At the DD-PBE0 on HSE06 geometries level, P on Si's site next to Ti on Si's site in 4H-SiC (P63mc) (4H polytype, charge 0, spin 1/2, on the quasi-cubic site of Si and the quasi-cubic site of Si, about C1 symmetry, nucleus: Si with 4 C at 1.84 to 1.91 Å, 3.02 Å from the atom with the most spin) (remark: the isotropic part lacks core polarization) shows an isotropic part of the ²⁹Si hyperfine tensor of -37.2 MHz and an anisotropic HF interaction constant b for ²⁹Si (defined by A∥ = a + 2b) of -0.78 MHz.
At the DFT-HSE06 level, interstitial Fe paired with a substitutional Au impurity in diamond cubic Si (Fd-3m) (charge 0, spin 3/2, about Cs symmetry, nucleus: Si with 3 Si at 2.34 to 2.39 Å, 1 Au at 2.47 Å and 1 Fe at 2.57 Å, 2.57 Å from the atom with the most spin, mean of 2 alike) (remark: the isotropic part lacks core polarization) shows an isotropic part of the ²⁹Si hyperfine tensor of 9.53 MHz and an anisotropic HF interaction constant b for ²⁹Si (defined by A∥ = a + 2b) of 3.14 MHz.
According to DFT-HSE06, C on Si's site next to Hf on Si's site in beta-Si3N4 (P63/m) (charge -1, spin 1/2, about Cs symmetry, nucleus: Si with 4 N at 1.69 to 1.73 Å, 2.68 Å from the atom with the most spin) (remark: the isotropic part lacks core polarization) has an isotropic part of the ²⁹Si hyperfine tensor of -94.8 MHz and an anisotropic HF interaction constant b for ²⁹Si (defined by A∥ = a + 2b) of -5.74 MHz.
According to DD-PBE0 on HSE06 geometries, a F atom occupying an O lattice site paired with an Al atom occupying a Si lattice site in ZrSiO4 (I4_1/amd) (charge -1, spin 1/2, about Cs symmetry, nucleus: Si with 4 O at 1.61 to 1.63 Å, 3.67 Å from the atom with the most spin, mean of 2 alike) (remark: the isotropic part lacks core polarization) has an isotropic part of the ²⁹Si hyperfine tensor of -0.11 MHz and an anisotropic HF interaction constant b for ²⁹Si (defined by A∥ = a + 2b) of -0.58 MHz.
At the DD-PBE0 on HSE06 geometries level, a Zr atom occupying a Si lattice site paired with an Al atom occupying a Si lattice site in low quartz (SiO2) (charge 0, spin 1/2, about C1 symmetry, nucleus: Si with 4 O at 1.60 to 1.62 Å, 4.78 Å from the atom with the most spin) (remark: HSE06, which gave the structure, may spread the hole too far; the isotropic part lacks core polarization) shows an isotropic part of the ²⁹Si hyperfine tensor of 0.52 MHz and an anisotropic HF interaction constant b for ²⁹Si (defined by A∥ = a + 2b) of -0.13 MHz.
At the PBEsol on HSE06 geometries level, a Si vacancy paired with a Sn atom occupying a Ge lattice site in zinc-blende SiGe (an ordered alloy, charge 0, spin 1, about C3v symmetry, nucleus: Si with 3 Ge at 2.39 to 2.44 Å and 1 Sn at 2.70 Å, 4.31 Å from the atom with the most spin, mean of 3 alike) (remark: the ground state is unsure; probably depends on the cell's size; the isotropic part lacks core polarization) shows an isotropic part of the ²⁹Si hyperfine tensor of -18.9 MHz and an anisotropic HF interaction constant b for ²⁹Si (defined by A∥ = a + 2b) of -3.18 MHz.
At the r²SCAN on HSE06 geometries level, C on O's site next to Si on Hf's site in monoclinic HfO2 (P21/c) (charge -1, spin 1/2, on the O site with 4 Hf at a mean 2.20 Å, about C1 symmetry, nucleus: Si with 3 O at 1.66 to 1.74 Å and 1 C at 1.85 Å, part of the defect, 1.85 Å from the atom with the most spin) (remark: this charge is never the stable one; the isotropic part lacks core polarization) shows an isotropic part of the ²⁹Si hyperfine tensor of 46.9 MHz and an anisotropic HF interaction constant b for ²⁹Si (defined by A∥ = a + 2b) of -1.52 MHz.
According to DFT-HSE06, a Si atom occupying a Ga lattice site paired with a N atom occupying an As lattice site in zinc-blende GaAs (F-43m) (charge 0, spin 1/2, about Cs symmetry, nucleus: Si with 1 N at 1.83 Å and 3 As at 2.45 to 2.46 Å, part of the defect and with the most spin) (remark: this charge is never the stable one; probably depends on the cell's size; the isotropic part lacks core polarization) has an isotropic part of the ²⁹Si hyperfine tensor of -334 MHz and an anisotropic HF interaction constant b for ²⁹Si (defined by A∥ = a + 2b) of -1.80 MHz.